{"compound": "Ca2HfPt7P3", "space_group": "I-4m2", "method": "r2SCAN", "remark": "metallic, and in good metals electrons carry most of the heat", "ratio of bulk modulus to shear modulus": 2.90, "longitudinal sound velocity [km s⁻¹]": 4.33, "v_t [km s⁻¹]": 2.11, "average speed of sound [km s⁻¹]": 2.37, "Debye characteristic temperature [K]": 273, "glass limit of κ_lat [W m-1 K-1]": 0.71}